{"formula": "wurtzite OZn", "case": "ε_biax = +3.6% in the (0001) plane, all other strains zero", "xc": "GGA-PBEsol", "remark": "doubtful", "elastic strain energy [meV atom⁻¹]": 25.95}
{"formula": "β-Li₃N", "case": "+3% [11̄00] uniaxial strain", "xc": "PBE+D4", "elastic strain energy [meV atom⁻¹]": 2.012, "uniaxial stress σ (positive in tension) [GPa]": 2.348}